formula; symmetry; functional; theoretical band gap [eV]
Si2H2Cl4; P21/c; r²SCAN+D3(BJ); 5.01